compound; space group; case; theory; remark; result
TiCoCu4; F-43m; -; MS1; -; magnetization M 0.2 μB/atom
Pb2Zn3S5; R3m; at 4.5 GPa; GGA-PBEsol; -; cell volume per atom 22 Å^3/atom
ScInPbCl6; P312; +0.5% uniaxial strain along [0001]; OFR2; -; cell volume per atom 30 Å^3/atom
C48H26N20; P-1; at 3 GPa; HSE06+D3(BJ); doubtful: the gap is so narrow that the bands may be crossed or inverted; theoretical band gap 0.1 eV
FrAg2CuSe2; C2/m; -; GGA-PBEsol; -; cell volume per atom 32 Å^3/atom
Cu4In4Se7S; Imm2; -2.4% uniaxial strain along [010]; r²SCAN; -; cell volume per atom 24 Å^3/atom
LaBi2; Cmmm; -; r²SCAN; -; N(E) within ~0.2 eV of E_F 0.467 states/eV per atom
ZrSnTe10; Amm2; at 8 GPa; r2SCAN+rVV10; -; "unit-cell edge length a 12.48 Å; b-axis lattice constant 3.845 Å; c 14.04 Å; density ρ 7.321 g cm⁻³; average distance from each atom to its closest neighbor 2.935 Å; d_min(Te–first shell) 2.871 Å"